First-principles data

Formula	System	Theory	Remark	Result
am-SiO2 with a surface concentration of 4.1 Si-CH3 moieties per nm²	C atom (in a molecule with no bond to the surface; bonded to O and 2 C; one of 2 alike) of intact adsorbed hexafluoroacetylacetone (enol), coverage 0.69 per nm²	HSE06 ΔSCF on r2SCAN+rVV10 geometries	not checked against measurements; one small patch, and a learned potential made the glass; at best metastable, as a reacted form is lower	core-level C 1s binding-energy shift (relative to C bonded to O and 2 C in gaseous Hhfac, a mean over 2 such atoms) -1.25 eV
Al(CH3)Cl2(ads) on NiAl(100) with Al termination	-	optB88-vdW//rev-vdW-DF2	the same calculation in rev-vdW-DF2 missed its lab check on binding energies	harmonic ΔG_ads at 200 °C, 10 Pa -1.32 eV; harmonic ΔG_ads at 300 °C, 10 Pa -1.05 eV; harmonic ΔG_ads at 400 °C, 10 Pa -0.79 eV